crystal & symmetry & method & largest coupling of a shear thickness vibration [%] & largest transverse coefficient e31,f of a clamped film [C/m²] & largest harvesting figure e31,f²/ε [GPa] \\
\hline
strontium fluorosilicate (SrSiF$_6$) & #36 & r2SCAN & 3.5 & 0.30 & 1.4 \\